compound, symmetry, case, method, remark, result
HCl adsorbed on Si-terminated tetragonal MoSi2(112) precovered with 7.3 Si per nm², -, 1.24 nm² cell, optB88-vdW//rev-vdW-DF2, the same calculation in rev-vdW-DF2 missed its lab check on clean surfaces; the search may have missed a lower arrangement of the layer, adsorption energy (negative values indicate binding) -0.41 eV; shift in adsorption energy vs. the clean surface (positive if weaker) -0.10 eV
"NH2- and NH-covered beta-phase Si3N4(0001) (6.0 and 6.0 per nm², respectively)", -, "F atom (in F5Mo; bonded to Mo; 2.1 Å above the adsorbate-free surface's top heavy atom; one of 4 alike) of reacted MoF6 (split into F5H2MoN (with NH2 from the slab, with no bond to the surface) and F (on Si)), adsorbed at an areal density of 0.67/nm²", r2SCAN+rVV10, other products may be lower, r(F-Mo) 1.87 Å
gas-phase ligand exchange between WOCl4 and SiH(CH3)3 to form WH(O)Cl3 and SiCl(CH3)3, -, -, r2SCAN-D4//ωB97X-D3(BJ), not checked against measurements, enthalpy of reaction at 298 K -29.0 kJ/mol
zincblende gallium arsenide, -, "Pt_Ga defect, spin magnetic moments of 2 and 3 μB in charge states +1 and 0, respectively", DD-r2SCAN, the spin is unsure; such values missed their lab check, 0 K emission peak width (FWHM) for capture of a CBM electron by the +1 charge state 0.10 eV; PL band width W(0 K) for hole capture by the 0 state 0.08 eV
the reaction MoON* → MoO* + N* on Mo/N-terminated β-Mo2N(001), -, -, rev-vdW-DF2, this method puts whole depositions too far uphill, "surface reaction energy ΔE, each adsorbate in its own cell 0.26 eV"
Si(111) covered by 1 ML H (one per top Si atom), -, "etch step (*Si)2SiBr2 + Br(g) → (*Si)SiBr3 + *Si• (Br• breaking the Si-Si back bond; once the site has reacted with 1 HBr), surface unit cell of 1.15 nm²", RPBE//r2SCAN+rVV10, r2SCAN+rVV10 missed its lab check on barriers; its electronic state is in doubt; semilocal DFT tends to lower or remove radicals' barriers; the path was followed in a higher electronic state; the saddle covers only a later part of the step; without the halogen atom's spin-orbit coupling, transition state energy with respect to the separated reactants -0.36 eV
a-InGaZnO4 obtained at a quenching rate of 270 K ps⁻¹, -, "O atom (bonded to 3 In and 1 Ga; 3.94 Å from the defect) at an O vacancy (charge 0; the missing O was bonded to 2 In and 2 Zn; nearest metals Zn at 1.7 Å, In at 1.9 Å, In at 2.1 Å, Zn at 2.6 Å and Zn at 3.2 Å)", HSE06 on r2SCAN geometries, "such values missed their lab check; a learned potential made the glass; the sign means little, as η is near 1", C_Q(¹⁷O) 3.22 MHz
anatase TiO2 with 1 Be for Ti and 2 Ta for Ti in 8 formula units, -, "lowest arrangement found, stress-free, space group P1, the ideal anatase cell's axes a ≤ b, single domain at 0 K and fixed strain", DFT (LDA), "the same calculation in r2SCAN+rVV10 missed its lab check; the cell is polar, so this may be a frozen ferroelectric's response", mean static dielectric constant ε0 34.7; static dielectric constant along a 39.7; εb(0) 44.1; zero-frequency relative permittivity for E ∥ c 20.4
single F-for-O substitution in an amorphous oxide with cation composition In:Ga:Zn = 3:1:1, -, "O site whose first shell was In at 2.12, 2.24, 2.34 and 2.37 Å, electron chemical potential at the CBM, atomic chemical potentials set by ½F2 and ½O2", HSE06 (relaxed in HSE06), "a learned potential made the glass; not checked against measurements; one site in one model; the ion has left its site, so it's more like an interstitial near a neutral vacancy", "defect formation energy, q = -1 0.69 eV"
As2Se3 with an amorphous structure, -, "reaction As-Se + H2O → As-OH + H-Se of one molecule with one As-Se bond, attack on the As of an AsSe3 unit at one 2.52 Å bond chosen for a low saddle point, leaving Se shared by 2 As with a bridging angle of 87°", r2SCAN+rVV10, this method missed its lab check on reaction energies; a learned potential made the glass; includes a lasting rearrangement of the glass, Gibbs free energy of reaction at 25 °C with each gas at 1 bar 0.61 eV; Gibbs free energy of reaction at 400 °C with each gas at 1 bar 1.15 eV; Gibbs free energy of reaction at 900 °C with each gas at 1 bar 1.82 eV
monoclinic hafnium oxide, -, "(Nb_Hf + Va_O) complex, O site type: 4 × Hf at mean 2.20 Å, spin polarization 0 μB at q = +1 and 1 μB at q = 0", HISS, this method missed its lab check, (1+/0) charge transition level above the VBM 4.36 eV; (1+/0) charge transition level below the CBM 2.22 eV
Ru(0001) (clean surface), -, "C atom (bonded to 2 C, and to 3 Ru of the surface; one of 2 alike) of intact adsorbed 3-hexyne, adsorbed at an areal density of 0.99/nm²", PBEsol ΔSCF on r2SCAN+rVV10 geometries, "its lab check passed, but had no case like this", "EB(C 1s) (EF = 0, calibrated to one experimental line) 284.26 eV"
wurtzite zinc oxide, P6_3mc, "(Li_Zn + Va_O) complex, lowest-energy configuration for each charge state", DFT-HSE06, a charge isn't stable at this strain; not checked against measurements, "strain-induced shift in formation energy under +2% in-plane biaxial strain on (001), q = -1, EF = E_VBM 138 meV"
short-circuited SrMoO3/PbZr0.5Ti0.5O3/SrMoO3 (001) capacitor with a tetragonal P4mm film and SrO-terminated electrodes, -, "17 cation planes thick, ending in (Zr,Ti)O2, ordered alloy, cubic perovskite SrMoO3 strained to fit the film, abrupt single-domain model", r2SCAN+rVV10, "not checked against measurements; carriers spilled into the film in r2SCAN+rVV10, so barriers and fields reflect a pinned band edge, not the interface", out-of-plane internal field E_int in the film (positive if parallel to the polarization) -5.5 MV/cm
amorphous SiO2 with 4.1 OH per nm², -, "band of the bend of OH bonded to Si (mixed with the motion of the slab's own bonds; Si-O stretch of OH bonded to Si; the 3rd highest in wavenumber of 4 such; one mode per cell) at the reacting site before the step O-H* + SiMe2(NMe2)2 → O-SiMe(NMe2)2* + CH4, 1.5 nm² cell", DFT-PBEsol, "such values missed their lab check in r2SCAN+rVV10; one small patch, and a learned potential made the glass; less sure, as it couples to atoms that were held", harmonic wavenumber 853 cm-1
the reaction CH3CHCH* → CH3CCH* + H* on Al/Rh-terminated RhAl(110), -, -, rev-vdW-DF2, this method missed its lab check, activation energy from the adsorbed reactant 0.65 eV